Computed values

crystal & space group & system & method & remark & result \\
\hline
ZnTe (zinc telluride) & - & carbon-for-zinc substitution, zero net charge & DFT-HSE06 & from a small supercell, whose images affect the defect strongly & C self-force constant (same in all directions) 6.5 eV/Å² \\
α-Al$_2$O$_3$ & R-3c & carbon-for-aluminum substitution, charge state -1 & DFT-r2SCAN & - & on-site force constant of C along the softest direction 10.3 eV/Å²; on-site force constant of C along the intermediate principal axis 13.2 eV/Å²; on-site force constant of C along the stiffest direction 44.5 eV/Å² \\